First-principles data

[r2SCAN+rVV10] trigonal Ba2ThAs2Se (P-3m1): heat of formation = -1.84 eV per atom